DFT results

According to MACE-MPA-0 (machine-learned potential), HgZn3Au4Zr8 in Immm, #71 has an average volume per atom of 19.7 A^3/atom. Measurements on Nb2O5 (phase not stated) find a band gap of 3.4 eV (n-type). At the DD-RSH-CAM level, niobia (Nb2O5) in P-1, #2 (at 4 GPa) shows a theoretical band gap E_g of 5.00 eV. At the r2SCAN+D3(BJ) level, C20H20F6O4PS12 in P-1 (at 0.5 GPa) shows a DOS within ~0.4 eV of E_F of 0.066 states/eV per atom. At the PBEsol level, Cd6PbS3Se4 in R3m, #160 shows a formation energy per atom of -0.50 eV per atom.